Simulation summary

## TiSiC2 [P3m1, trigonal]
DFT-PBE results
remark: doubtful
CBM effective mass: 0.68 m₀